First-principles data

Calculations on Rb₂MgMnF₆ (space group No. 225) (NSP calculation) with WC yield an energy relative to the FM-initialized state of 2774 meV per Mn atom. Calculations on ZrNbMn2 (space group I41/amd) (spins alternating (001) planes) with BEEF-vdW (remark: doubtful: it includes the strain energy of another functional's geometry) yield an energy relative to the FM-initialized state of 3.63 meV per Mn atom. With DFT-LDA, we obtain for K3MnCl5 (space group I4/mcm) (spins alternating (101) planes) (remark: doubtful: it includes the strain energy of another functional's geometry) an energy relative to the FM-initialized state of -3.57 meV per Mn atom. With r2SCAN meta-GGA, we obtain for MnPd₁₁ (space group No. 71) (NSP calculation) (remark: doubtful: it includes the strain energy of another functional's geometry) an energy relative to the FM-initialized state of 2846 meV per Mn atom. With vdW-DF2, we obtain for Mn2Ga2Si (space group P-3m1) (no spin) (remark: doubtful: it includes the strain energy of another functional's geometry) an energy relative to the FM-initialized state of 334.7 meV per Mn atom. With DFT-LDA, we obtain for Mn3Al2B2 (space group Cmmm) (no spin) (remark: doubtful: it includes the strain energy of another functional's geometry) an energy relative to the FM-initialized state of 17.46 meV per Mn atom. Calculations on InMnGaCl₆ (space group No. 149) (collinear AFM, moments changing sign from one (10-10) plane to the next) with vdW-DF-C09 (remark: doubtful: it includes the strain energy of another functional's geometry) yield an energy relative to the FM-initialized state of -2.53 meV per Mn atom. With HSE06 hybrid DFT, we obtain for NbMn₂Ga (space group No. 225) (collinear AFM, moments changing sign from one (001) plane to the next) (remark: doubtful) an energy relative to the FM-initialized state of 494.7 meV per Mn atom. With AM05, we obtain for Mn4HgGaC2 (space group P-6m2) (no spin) (remark: doubtful: it includes the strain energy of another functional's geometry) an energy relative to the FM-initialized state of 170.5 meV per Mn atom. Calculations on Mg2MnIBr5 (space group Cm) (no spin) with rVV10 yield an energy relative to the FM-initialized state of 2075 meV per Mn atom. Calculations on MnPt₂Se₆ (space group No. 12) (NSP calculation) with r2SCAN+rVV10 yield an energy relative to the FM-initialized state of 2171 meV per Mn atom. Calculations on Sr₂Mn₃Bi₂O₂ (space group No. 139) (collinear AFM, moments changing sign from one (100) plane to the next) with SOGGA11 (remark: doubtful: it includes the strain energy of another functional's geometry) yield an energy relative to the FM-initialized state of -268.8 meV per Mn atom. Calculations on Mn₂HfTeO₈ (space group No. 65) (NSP calculation) with GGA-PBEsol yield an energy relative to the FM-initialized state of 1033 meV per Mn atom. With HSE06 hybrid DFT, we obtain for Sc₃Hf₃MnTeSe (space group No. 174) (NSP calculation) (remark: doubtful: it includes the strain energy of another functional's geometry) an energy relative to the FM-initialized state of 843.3 meV per Mn atom. Calculations on Mn2Pd4SiGe (space group Amm2) (spins alternating (100) planes) with MS-B86bl (remark: doubtful: it includes the strain energy of another functional's geometry) yield an energy relative to the FM-initialized state of 22.48 meV per Mn atom. With N12, we obtain for Li₂GaMnSe₄ (space group No. 10) (NSP calculation) (remark: doubtful: it includes the strain energy of another functional's geometry) an energy relative to the FM-initialized state of 614.2 meV per Mn atom. Calculations on ScMn₂Ga₅ (space group No. 139) (collinear AFM, moments changing sign from one (101) plane to the next) with TM (remark: doubtful: it includes the strain energy of another functional's geometry) yield an energy relative to the FM-initialized state of 271.3 meV per Mn atom. Calculations on Mn₄GaAl₃ (space group No. 47) (NSP calculation) with DFT-LDA (remark: doubtful: it includes the strain energy of another functional's geometry) yield an energy relative to the FM-initialized state of 103.3 meV per Mn atom. With r2SCAN+rVV10, we obtain for ZnCdMnNbO6 (space group P1) (no spin) (remark: doubtful: it includes the strain energy of another functional's geometry) an energy relative to the FM-initialized state of 2130 meV per Mn atom. With HSE06 hybrid DFT, we obtain for Li5MnPt6 (space group Immm) (spins alternating (001) planes) (remark: doubtful: it includes the strain energy of another functional's geometry) an energy relative to the FM-initialized state of 7.90 meV per Mn atom. Calculations on Mn2Pt10AsP (space group I4/mmm) (no spin) with rMS-RPBEl (remark: doubtful: it includes the strain energy of another functional's geometry) yield an energy relative to the FM-initialized state of 2453 meV per Mn atom. With BEEF-vdW, we obtain for Mn₃Pd₇ (space group No. 12) (NSP calculation) (remark: doubtful: it includes the strain energy of another functional's geometry) an energy relative to the FM-initialized state of 1543 meV per Mn atom. Calculations on LaMnAl₆ (space group No. 123) (NSP calculation) with MS-B86bl (remark: doubtful: it includes the strain energy of another functional's geometry) yield an energy relative to the FM-initialized state of 740.8 meV per Mn atom. Calculations on MnAuZn₆ (space group No. 123) (collinear AFM, moments changing sign from one (001) plane to the next) with r2SCAN meta-GGA (remark: doubtful: it includes the strain energy of another functional's geometry) yield an energy relative to the FM-initialized state of -33.92 meV per Mn atom. With optB88-vdW+U+SOC, we obtain for PbMn₂F₆ (space group No. 162) (collinear AFM, moments changing sign from one (0001) plane to the next) (remark: doubtful: it includes the strain energy of another functional's geometry) an energy relative to the FM-initialized state of -0.47 meV per Mn atom.